- surface reaction CH$_{3}$NCH$_{2}$CH_ads → CH$_{3}$N_ads + CH$_{2}$CH_ads at the Ni/Si-terminated (111) surface of NiSi: harmonic transition-state theory on RPBE//rev-vdW-DF2 log10 of the forward rate constant in s⁻¹ (200 °C) -1.6, log10 of the forward rate constant in s⁻¹ (300 °C) 1.0, log10 of the forward rate constant in s⁻¹ (400 °C) 2.8, log10 of the backward rate constant in s⁻¹ (300 °C, per site at unit coverages) -4.0